Computed values

Q: What does HSE06 hybrid DFT give for Fe_In in bixbyite In2O3 (Ia-3, cubic) (charge +1, spin 2, on the In site with 6 O at a mean 2.19 Å, about C2 symmetry, nucleus: O with 3 In at 2.14 to 2.22 Å and 1 Fe at 2.15 Å, 2.15 Å from the atom with the most spin, mean of 2 alike)?
A: The isotropic ¹⁷O hyperfine coupling a is -15.0 MHz, the axial ¹⁷O hyperfine coupling b (A∥ = a + 2b) is -4.87 MHz, the quadrupole coupling eQVzz/h of ¹⁷O is 2.05 MHz, the field-gradient asymmetry η is 0.47, the net spin on the atom (in its Voronoi cell) is 0.128 electrons and the net s spin on the atom (in its PAW sphere) is 0.008 electrons.

Task: estimate the r2SCAN on HSE06 geometries result for La_Hf in baddeleyite-type HfO2 (charge +1, spin 1, about C1 symmetry, nucleus: O with 3 Hf at 2.08 to 2.25 Å and 1 O at 2.29 Å, 2.29 Å from the atom with the most spin) (remark: a lower, rearranged state exists; in a test radical the isotropic part was over 25% off the all-electron value).
Answer: isotropic ¹⁷O hyperfine coupling a -34.2 MHz and axial ¹⁷O hyperfine coupling b (A∥ = a + 2b) -31.8 MHz

Task: estimate the HSE06 hybrid DFT result for Vac_Ga-Ti_Ga in beta-Ga2O3 (C2/m, monoclinic) (charge 0, spin 1, on the Ga site with 4 O at a mean 1.84 Å and the Ga site with 4 O at a mean 1.84 Å, about C2h symmetry, nucleus: O with 2 Ga at 1.98 Å, with the most spin, mean of 2 alike).
Answer: isotropic ¹⁷O hyperfine coupling a -23.1 MHz, axial ¹⁷O hyperfine coupling b (A∥ = a + 2b) -67.9 MHz, quadrupole coupling eQVzz/h of ¹⁷O -14.8 MHz, field-gradient asymmetry η 0.30, net spin on the atom (in its Voronoi cell) 0.937 electrons and net s spin on the atom (in its PAW sphere) 0.013 electrons

Task: estimate the PBEsol on HSE06 geometries result for C on Si's site next to a vacancy of Si in α-quartz SiO2 (P3221) (charge -3, spin 1/2, about C1 symmetry, nucleus: O with 2 Si at 1.59 to 1.64 Å, 4.84 Å from the atom with the most spin) (remark: HSE06, which gave the structure, may spread the hole too far).
Answer: isotropic ¹⁷O hyperfine coupling a -18.7 MHz, axial ¹⁷O hyperfine coupling b (A∥ = a + 2b) -3.58 MHz, quadrupole coupling eQVzz/h of ¹⁷O -5.21 MHz and net spin on the atom (in its Voronoi cell) 0.022 electrons

Task: estimate the r2SCAN on HSE06 geometries result for C on Al's site next to a vacancy of Al in alpha-Al2O3 (R-3c) (charge +3, spin 5/2, about C1 symmetry, nucleus: O with 4 Al at 1.86 to 2.07 Å, 2.46 Å from the atom with the most spin) (remark: in a test radical the isotropic part was over 25% off the all-electron value).
Answer: isotropic ¹⁷O hyperfine coupling a -5.59 MHz and axial ¹⁷O hyperfine coupling b (A∥ = a + 2b) -5.69 MHz

Q: What does PBEsol on HSE06 geometries give for H_i-B_Si in sinoite (Si2N2O) (charge -1, spin 1/2, about C1 symmetry, nucleus: O with 2 Si at 1.62 Å, 2.49 Å from the atom with the most spin) (remark: this charge is never the stable one)?
A: The isotropic ¹⁷O hyperfine coupling a is -13.5 MHz, the axial ¹⁷O hyperfine coupling b (A∥ = a + 2b) is -3.21 MHz, the quadrupole coupling eQVzz/h of ¹⁷O is -5.09 MHz and the net spin on the atom (in its Voronoi cell) is 0.020 electrons.

Task: estimate the DD-PBE0 on HSE06 geometries result for Vac_Zn in B4 ZnO (charge -1, spin 1/2, about Cs symmetry, nucleus: O with 4 Zn at 1.96 to 1.99 Å, 3.01 Å from the atom with the most spin, mean of 2 alike).
Answer: isotropic ¹⁷O hyperfine coupling a -3.57 MHz, axial ¹⁷O hyperfine coupling b (A∥ = a + 2b) -5.84 MHz, quadrupole coupling eQVzz/h of ¹⁷O -0.56 MHz and net spin on the atom (in its Voronoi cell) 0.031 electrons

Task: estimate the DD-PBE0 on HSE06 geometries result for N_O in tetragonal rutile SnO2 (charge 0, spin 1/2, about C2v symmetry, nucleus: O with 3 Sn at 2.04 to 2.08 Å, 2.66 Å from the atom with the most spin).
Answer: isotropic ¹⁷O hyperfine coupling a 5.64 MHz, axial ¹⁷O hyperfine coupling b (A∥ = a + 2b) -1.16 MHz, quadrupole coupling eQVzz/h of ¹⁷O 6.25 MHz and net spin on the atom (in its Voronoi cell) 0.000 electrons

Q: What does r2SCAN on HSE06 geometries give for Fe_Ti in anatase (TiO2) (charge 0, spin 2, about D2d symmetry, nucleus: O with 3 Ti at 1.93 to 1.98 Å, 3.85 Å from the atom with the most spin, mean of 8 alike) (remark: in a test radical the isotropic part was over 25% off the all-electron value)?
A: The isotropic ¹⁷O hyperfine coupling a is -0.19 MHz and the axial ¹⁷O hyperfine coupling b (A∥ = a + 2b) is -0.24 MHz.

Task: estimate the PBEsol on HSE06 geometries result for Vac_Si-O_C in 3C-SiC (F-43m, cubic) (3C polytype, charge +1, spin 3/2, about C3v symmetry, nucleus: O with 3 Si at 1.84 to 1.85 Å, part of the defect, 3.5 Å from the atom with the most spin) (remark: a state with opposed spins is lower; not HSE06's ground state).
Answer: isotropic ¹⁷O hyperfine coupling a -1.34 MHz, axial ¹⁷O hyperfine coupling b (A∥ = a + 2b) -0.92 MHz, quadrupole coupling eQVzz/h of ¹⁷O 6.16 MHz and net spin on the atom (in its Voronoi cell) 0.028 electrons

Q: What does PBEsol on HSE06 geometries give for Vac_O-C_O in ordered Hf0.5Zr0.5O2 (Pc, monoclinic) (polar orthorhombic phase, Hf and Zr in alternate (001) planes, charge +3, spin 1/2, on the O site with 1 Hf and 2 Zr at a mean 2.11 Å and the O site with 2 Hf and 1 Zr at a mean 2.11 Å, about C1 symmetry, nucleus: O with 2 Hf at 2.13 to 2.28 Å and 2 Zr at 2.16 to 2.22 Å, 2.69 Å from the atom with the most spin)?
A: The isotropic ¹⁷O hyperfine coupling a is -3.73 MHz, the axial ¹⁷O hyperfine coupling b (A∥ = a + 2b) is -6.09 MHz, the quadrupole coupling eQVzz/h of ¹⁷O is -0.64 MHz and the net spin on the atom (in its Voronoi cell) is 0.044 electrons.

Q: What does r2SCAN on HSE06 geometries give for Vac_Sr-Vac_O in tetragonal SrTiO3 (I4/mcm, tetragonal) (charge +1, spin 1/2, on the O site with 4 Sr and 2 Ti at a mean 2.49 Å, about C1 symmetry, nucleus: O with 2 Ti at 1.93 to 2.30 Å and 3 Sr at 2.58 to 2.94 Å, with the most spin, mean of 2 alike) (remark: this charge is never the stable one; some of the distortion may be the host's own; in a test radical the isotropic part was over 25% off the all-electron value)?
A: The isotropic ¹⁷O hyperfine coupling a is -66.0 MHz and the axial ¹⁷O hyperfine coupling b (A∥ = a + 2b) is -69.4 MHz.

Task: estimate the r2SCAN on HSE06 geometries result for H_i-Vac_Hf in hafnon (HfSiO4) (charge 0, spin 1/2, about C1 symmetry, nucleus: O with 1 Si at 1.63 Å and 2 Hf at 2.11 to 2.29 Å, 2.82 Å from the atom with the most spin) (remark: this charge is never the stable one; in a test radical the isotropic part was over 25% off the all-electron value).
Answer: isotropic ¹⁷O hyperfine coupling a -5.27 MHz and axial ¹⁷O hyperfine coupling b (A∥ = a + 2b) -5.29 MHz

Q: What does r2SCAN on HSE06 geometries give for Vac_Ga-W_In in InGaZnO4 (P2/m, monoclinic) (Ga and Zn ordered in rows, charge +2, spin 1, on the In site with 6 O at a mean 2.19 Å, about C1 symmetry, nucleus: O with 1 Ga at 1.88 Å and 1 Zn at 1.98 Å, 3.6 Å from the atom with the most spin) (remark: in a test radical the isotropic part was over 25% off the all-electron value)?
A: The isotropic ¹⁷O hyperfine coupling a is -44.7 MHz and the axial ¹⁷O hyperfine coupling b (A∥ = a + 2b) is -54.1 MHz.

Q: What does HSE06 hybrid DFT give for N_i in monoclinic ZrO2 (P21/c, monoclinic) (charge -2, spin 1/2, about C1 symmetry, nucleus: O with 3 Zr at 2.05 to 2.19 Å and 1 N at 2.20 Å, 2.2 Å from the atom with the most spin) (remark: this charge is never the stable one)?
A: The isotropic ¹⁷O hyperfine coupling a is -44.7 MHz, the axial ¹⁷O hyperfine coupling b (A∥ = a + 2b) is -29.3 MHz, the quadrupole coupling eQVzz/h of ¹⁷O is 0.91 MHz, the field-gradient asymmetry η is 0.21, the net spin on the atom (in its Voronoi cell) is 0.169 electrons and the net s spin on the atom (in its PAW sphere) is 0.006 electrons.